Zr2WTiTe8 [C2/m] | rev-vdW-DF2 | E_f -0.6 eV per atom
Mg-Ga-Al compound Mg2Ga2Al3 [C2/m, #12] | PET-OMat-S (machine-learned potential) | E_f 0.0 eV per atom
3R-CaGe2 [R-3m] | LDA (remark: doubtful: it includes the strain energy of another functional's geometry) | E_f -0.6 eV per atom
BiSb3Te6 [Pm, #6] | rev-vdW-DF2 | E_f -0.1 eV per atom
magnesium copper phosphide (MgCuP) [P6_3/mmc, #194] | GGA-PBEsol | E_f -0.4 eV per atom
titanium tantalum boride (TiTaB3) [Cmcm, #63] | r2SCAN+SOC (remark: doubtful: it includes the strain energy of another functional's geometry) | E_f -1.0 eV per atom
palladium platinum nickel boride (PdPtNi4B2) [Amm2, #38] | r²SCAN | E_f -0.2 eV per atom
Mg-V-Rh compound Mg3VRh4 [P4/mmm, #123] | SCAN+rVV10 (remark: doubtful: it includes the strain energy of another functional's geometry) | E_f -0.6 eV per atom
Sc2Zr2SeS5 [Pm] | r²SCAN | E_f -1.9 eV per atom
BaGeAs2 [I-42d, #122] | PET-MAD-S 1.6 (machine-learned potential) | E_f -0.7 eV per atom
Hf-Zr compound Hf7Zr3 [Immm, #71] | r²SCAN | E_f 0.0 eV per atom
Mg-Y-Zn compound Mg4Y5Zn [P4/mmm, #123] | vdW-DF3-opt1 (remark: doubtful: it includes the strain energy of another functional's geometry) | E_f -0.1 eV per atom